Task: estimate the RPBE on r²SCAN geometries result for chromium impurity atoms dissolved in tetragonal iridium oxide (P4₂/mnm) (rich limits set by the pure elements or spontaneous vacancies, ignoring other compounds) (remark: the same calculation in r2SCAN missed its lab check).
Answer: equilibrium Ea for Ir-vacancy-assisted diffusion from the ground-state site, Ir-rich 6.10 eV and activation energy for Ir-vacancy-mediated diffusion at equilibrium under O-rich conditions, referenced to the most stable site 4.27 eV